Simulation summary

| crystal | case | functional | remark | (+2/+1) charge transition level above the VBM of Al$_{0.25}$Ga$_{0.75}$N [eV] | (+1/0) charge transition level above the VBM of Al$_{0.25}$Ga$_{0.75}$N [eV] |
|---|---|---|---|---|---|
| an N vacancy with added F near the interface of Si3N4 on the polar faces of Al0.25Ga0.75N | 1.4 Å into the Al0.25Ga0.75N from interface 1, the metal face, (0001), of Al0.25Ga0.75N against Si3N4 | HSE06 hybrid DFT | one site in one model; a metastable level; this method missed its lab check | 3.15 | 2.47 |